First-principles data

r²SCAN gives Fe₂Ni₃Ir₅ (C2/m) a Fermi-level density of states g(EF) in the presence of SOC of 0.77 per eV per atom and a cohesion energy calculated with SO coupling of 5.56 eV atom⁻¹.

r²SCAN predicts that ZrAuZn₂ (Cmcm) has a Fermi-level density of states g(EF) in the presence of SOC of 0.48 per eV per atom.